IrS₄Sb in C2/m, monoclinic was studied in r²SCAN+rVV10, where its mh* along b equals 0.48 m₀, its hole effective mass at 27° from the normal to the ab plane equals 1.0 m₀ and its effective hole mass 7° away from the [101̄] direction equals 3.4 m₀. Within r²SCAN + SOC, Ge₂P₄Sr₃ in P2₁/c, monoclinic is found to have a spin-orbit-induced spin splitting in the valence band of 0.00 meV, a linear-in-k valence-band spin-splitting parameter of 0.00 eV Å, an energy separation of the spin-split conduction bands of 0.00 meV and a conduction-band spin-splitting coefficient α of 0.00 eV Å. CaO₁₀Rb₂Si₄ in P1̄, triclinic was studied in r2SCAN meta-GGA, where its electron effective mass equals 0.51 m₀. Within r2SCAN meta-GGA, Co₂Ir in Cmcm, orthorhombic is found to have an electronic density of states at the Fermi level N(EF) of 0.86 per eV per atom. Within r2SCAN meta-GGA, B₂BaBe₂O₆ in Fddd, orthorhombic is found to have a shear modulus G of 39.8 GPa, a Young's modulus of 105 GPa, a Poisson's ratio (μ) of 0.32, a density of 3.78 g/cm^3, a bulk modulus −V(∂P/∂V) of 82.4 GPa and a universal anisotropy factor AU of 2.6. Within r2SCAN meta-GGA, Ag₂CsF₆ in R3̄, rhombohedral is found to have an electron effective mass of 3.60 m₀. Within r²SCAN+rVV10, Br₄NbORb in C2, monoclinic is found to have a density of states effective mass of holes of 17 m₀, an effective valence band density of states (300 K) of 1.8e+21 cm⁻³ and a VB1–VB2 splitting of 0.00 eV. Within r2SCAN meta-GGA, AgK₂O₂Rb in Pnnm, orthorhombic is found to have a bulk modulus B of 24 GPa. MgNi₂O₆Sb in R3, rhombohedral was studied in r²SCAN+U, where its Bader volume averaged over Mg sites equals 4.7 Å^3, its Bader volume averaged over Ni sites equals 8.3 Å^3, its Bader volume averaged over Sb sites equals 9.1 Å^3 and its Bader volume averaged over O sites equals 12.1 Å^3. Within r²SCAN+rVV10, AlCsP₂S₆Te in C2, monoclinic is found to have an effective electron mass in the b direction of 0.72 m₀, an effective mass mn* for electrons 7° away from the a axis of 2.8 m₀ and a conduction-band effective mass at 7° from the normal to the (001) plane of 11 m₀. Fe₆Ge₆Zn in P6/mmm, hexagonal was studied in r2SCAN meta-GGA, where its Fe 3d orbital occupancy per atom equals 6.8, its occupied Fe 3d band centre relative to EF equals -2.94 eV, its Zn 3d orbital occupancy per atom equals 10, its occupied Zn 3d band centre relative to EF equals -7.81 eV, its Ge 4s orbital occupancy per atom equals 1.5 and its occupied Ge 4s band centre relative to EF equals -9.21 eV. CrO₄Pa in Pbcn, orthorhombic was studied in r²SCAN+U, where its hole effective mass along a equals 5.5 m₀, its mh* along c equals 10 m₀ and its mh* along b equals 16 m₀. Within r²SCAN+rVV10, AgBr₆Hg in P1̄, triclinic is found to have a dNN(Hg–Br) of 2.43 Å, a minimum Br–Br interatomic distance of 2.49 Å and a dNN(Ag–Br) of 2.50 Å. Al₉Mn₃Sr in C2/m, monoclinic was studied in r2SCAN meta-GGA, where its maximum integrated spin magnetization within an atomic sphere equals 2.98 μB. Within r2SCAN meta-GGA, Sc4PdIn3 in P4/mmm is found to have an average QTAIM charge of Sc of 1.38 e, an average QTAIM charge of Pd of -1.74 e and an average QTAIM charge of In of -1.26 e. InPd₄Sc₃ in R3̄m, rhombohedral was studied in r2SCAN meta-GGA, where its average QTAIM charge of Sc equals 1.62 e, its average QTAIM charge of Pd equals -1.27 e and its average QTAIM charge of In equals 0.23 e. Within r2SCAN meta-GGA, Ge₂Pd₃Rh in Pmc2₁, orthorhombic is found to have a Rh-site Vzz of 1.72 ×10²¹ V/m² and an EFG asymmetry parameter η at the Rh site of 0.87. Within r2SCAN meta-GGA, FeNbRuSn in F4̄3m, cubic is found to have a reflectance dip wavelength of 560 nm and a dip reflectance of 50 %. Within r²SCAN + SOC, C₁₀H₁₈N₂O₆Zn₂ in P2₁/c, monoclinic is found to have a spin-orbit-induced spin splitting in the valence band of 0.00 meV, a linear-in-k valence-band spin-splitting parameter of 0.00 eV Å, an energy separation of the spin-split conduction bands of 0.00 meV and a conduction-band spin-splitting coefficient α of 0.00 eV Å. Within HSE06 hybrid DFT, C₂₆H₂₂N₆ in P1̄, triclinic is found to have a calculated Eg of 2.94 eV. Within r2SCAN meta-GGA, MgNi4Sn6 in I-42m is found to have a reflectance dip wavelength of 480 nm and a dip reflectance of 51 %. AgAsCa in P4/nmm, tetragonal was studied in r2SCAN meta-GGA, where its bandgap (r2SCAN, SOC not included) equals 0.16 eV. Within r2SCAN meta-GGA, CaPtZn in P-62m is found to have a bulk modulus B of 84 GPa. Al2Ti7O15 in P-1 was studied in r²SCAN+U, where its bulk modulus B equals 212 GPa.